- Zn₂VO₇I in Pc: r²SCAN, quasi-harmonic to first order mean linear thermal expansion coefficient at 300 K from r2SCAN 9.9 ×10⁻⁶ K⁻¹, average linear thermal expansion coefficient from 300 to 1000 K calculated with r2SCAN 11.1 ×10⁻⁶ K⁻¹, average Grüneisen parameter at 300 K (r2SCAN) 0.92, (∂P/∂T)_V at 300 K (r2SCAN) 2.22 MPa/K
- Hg₂HPO₄ in C2: vdW-DF3-opt2 average volume per atom 15.4 Å³ per atom
- CoVB in Pnma: GGA-PBEsol formation enthalpy -0.61 eV/atom
- ThBiN in P4/nmm, wavelength: 1064, thickness: 10: r²SCAN, for the best-conducting or the mean polarisation lowest plasmon energy (best-conducting or mean polarization) 1.58 eV